DFT (r2SCAN) gives Sc$_5$HfN$_5$ (C2/m) an elastic shear modulus of 146 GPa and a Young's modulus of 350 GPa.
DFT (r2SCAN) gives ordered Sr$_{0.5}$Ca$_{0.5}$Ga$_2$ (P6/mmm) an elastic shear modulus of 36 GPa and a Young's modulus of 88 GPa.
r2SCAN+U gives MoSb$_2$O$_6$ (Fmm2) an elastic shear modulus of 31 GPa and a Young's modulus of 75 GPa.
r2SCAN+rVV10 gives CsInO (P3$_1$21) an elastic shear modulus of 10.8 GPa and a Young's modulus of 26.8 GPa.
DFT (r2SCAN) gives BaAgCuSiSe$_4$ (Cc) an elastic shear modulus of 21 GPa and a Young's modulus of 54 GPa.
DFT (r2SCAN) gives SrAl3Si (I4mm) an elastic shear modulus of 34 GPa and a Young's modulus of 87 GPa.
r2SCAN+U gives Ag$_2$TiO$_3$ (silver titanate) (P6$_3$) an elastic shear modulus of 36 GPa and a Young's modulus of 97 GPa.
DFT (r2SCAN) predicts that Hf$_6$TaN$_7$ (R$\bar{3}$) has an elastic shear modulus of 158 GPa and a Young's modulus of 401 GPa.